Calculated properties

Compound & Symmetry & System & Method & Change in volume [%] \\
\hline
CdCl2 & R-3m & at 1.5 GPa & PBE+D3(BJ) & -5.995 \\